Crystal & Symmetry & Case & Method & Remark & Result \\
\hline
the gas-phase dissociative ionization e⁻ + GeMe3(NCO) → GeMe2(NCO)⁺ + CH3 + 2 e⁻ & - & - & ωB97M-V//ωB97X-D3(BJ) & not checked against measurements & thermodynamic threshold (T = 0 K) 10.21 eV \\
gas-phase reaction AgCl(PEt3) → AgCl + PEt3 & - & - & PBE0-D3(BJ) & not checked against measurements & bond dissociation energy at 298 K (as an enthalpy) 196.9 kJ mol⁻¹; molar reaction entropy Δ_rS_m at 298 K and 1 bar 156 J/(mol K) \\
AlH$_2$(N(CH$_3$)$_2$)(ads) → AlH$_2$(ads) + N(CH$_3$)$_2$(ads) on IrAl(110) (Al/Ir-terminated) & - & - & harmonic transition-state theory on RPBE//rev-vdW-DF2 & - & log10 of the reaction probability per gas-surface collision at 300 °C 0.0 \\
reaction Ru(acac)(CO)2* → Ru(CO)2* + acac* on Ru/Si-terminated CsCl-type RuSi(110) & - & acac: acetylacetonate & harmonic transition-state theory on RPBE//rev-vdW-DF2 & the saddle is mainly another motion than the bond's breaking & decadic logarithm of the forward rate coefficient in s⁻¹ at 200 °C -1.0; decadic logarithm of the forward rate coefficient in s⁻¹ at 300 °C 1.5; decadic logarithm of the forward rate coefficient in s⁻¹ at 400 °C 3.3; log₁₀(k_−1/s⁻¹), reverse step, per site with θ = 1 for each reacting adsorbate, T = 300 °C 3.1 \\
a-InGaZnO (In:Ga:Zn = 2:1:2) & - & Zn atom (bonded to 4 O; 3.30 Å from the defect) at interstitial H (charge -1; as H on metal; nearest metals In at 1.9 Å, In at 2.0 Å, Zn at 3.1 Å, Zn at 3.3 Å and Zn at 3.5 Å) & LAK on r2SCAN geometries & such values missed their lab check; a learned potential made the glass; usually not the lowest form at this charge; includes a lasting rearrangement of the glass & QCC C_Q for Zn-67 24.5 MHz \\
glassy AlOF & - & top Al atom (originally bonded to 4 F and 2 O), in a rebuilt form of the surface, 1.39 nm² cell & r2SCAN+rVV10 & one site of one small amorphous model & Al Bader charge 2.63 e; shortest surface bond of the Al atom 1.83 Å \\
breaking of the silicon–oxygen bond of SiF$_3$–OB(OH)$_2$, a molecular model of borosilicate glass, by the F⁻ anion in water & - & 3 further explicit waters, etchant at 1 mol/L, associative path & r2SCAN-D4/SMD//B3LYP-D4 & this method missed its lab check & Gibbs free energy of activation ΔG‡ at 25 °C for the greatest climb from the reactants or any previously reached minimum 25.5 kJ mol⁻¹; log10 of the Eyring rate constant per bond (s⁻¹) at 25 °C and 1 M etchant 8.3 \\
CH3C(CH3)O adsorbed on Si/Ti-terminated C54-TiSi2(131) (axes a < b < c) & - & - & detailed balance with unit sticking on rev-vdW-DF2 & this method missed its lab check on binding energies & log10 k$_{des}$(200 °C) in s⁻¹ -2.3; log10 k$_{des}$(300 °C) in s⁻¹ 1.3; log10 k$_{des}$(400 °C) in s⁻¹ 3.8 \\
W_5 on monolayer h-BN & - & unreacted with the surface & r2SCAN+rVV10 & this method missed its lab check & energy of the heaped or upright form less the flat-lying form -2.13 eV \\
Lu4C7 & P21/c & r2SCAN structure, axes a < c < b & r2SCAN + Boltzmann transport with a constant mean free path & not checked against measurements; its Fermi surface is small, so slight doping could change this greatly; it has a gap, or nearly one, in some functional, so may be no metal & relative resistivity change in a transverse magnetic field (orbital effect, averaged over three axes, B times mean free path of 100 T nm) 2.1 %; relative resistivity change in a transverse magnetic field (orbital effect, averaged over three axes, B times mean free path of 1000 T nm) 130 %; orbital contribution to the longitudinal magnetoresistance at Bλ = 100 T nm, averaged over x, y and z 0.33 %; orbital contribution to the longitudinal magnetoresistance at Bλ = 1000 T nm, averaged over x, y and z 2.4 % \\
ZrB2 & P6/mmm & W on Zr's site, rich limits set by the pure elements or spontaneous vacancies, ignoring other compounds & r²SCAN & not checked against measurements; may not be converged with the cell's size & solution energy of W under Zr-rich conditions, relative to bulk W 2.94 eV; solution energy of W under B-rich conditions, relative to bulk W -0.26 eV \\
pre-reactive complex for gas-phase ligand exchange between RhF$_6$ and AlH$_3$ to form RhHF$_5$ and AlH$_2$F & - & quartet & ωB97X-D3(BJ) & - & Al–F separation for the bond created by the reaction 1.76 Å; Mayer bond order of the new Al–F bond made by the reaction 0.78 \\
Al(CH2CHCH2)(CH3) adsorbed on Al/Co-terminated CoAl(110) & - & - & optB88-vdW//rev-vdW-DF2 & the same calculation in rev-vdW-DF2 missed its lab check & E$_f$ [reference phases: Al(s), CH$_4$(g), H$_2$(g)] 1.27 eV \\
zinc-blende GeSi & F$\bar{4}$3m & H in an interstitial position, ordered model, charge -1 & r²SCAN & - & 4th to 6th shortest H–Ge interatomic distance 2.97 Å; k$_{stretch}$(H–Ge) for the 4th–6th nearest Ge 0.2 eV/Å² \\
O at the Σ9 (114)[1-10] symmetric tilt grain boundary in bcc Mo & - & interstitial, 4.75 solute atoms per nm² & r2SCAN + Landauer transport & this method missed its lab check on pure metals' clean boundaries & increase in resistance-area product over the clean boundary 0.199 fΩ m²; AR 1.09 fΩ m²; average electron reflection coefficient 57.3 %; G/A (Landauer) 0.5256 ×10¹⁵ S/m² \\
Co-doped tetragonal (P42/nmc) HfO$_2$ with Co on 9.38% of cation sites and compensating vacancies on 4.69% of O sites & - & stress-free, one quasi-random Hf29Co3O61 cell & r²SCAN & not checked against measurements; the tetragonal cell is distorted, and is tetragonal only on average & shortest axis of the pseudocubic unit cell 5.075 Å; pseudocubic lattice parameter b$_{pc}$, with a$_{pc}$ ≤ b$_{pc}$ ≤ c$_{pc}$ 5.085 Å; longest pseudocubic lattice parameter 5.108 Å \\